DFT results

Formula	Theory	q_Mo (Hirshfeld, product 1) [e]	F–H internuclear separation for the new bond in the second-listed product [Å]	MBO(F–H) for the new bond in the second product	Hirshfeld charge of the fluorine atom in the second product [e]
gas-phase abstraction MoH2Cp2 + F → MoHCp2 + HF	ωB97X-D3(BJ)	0.36	0.93	0.97	-0.22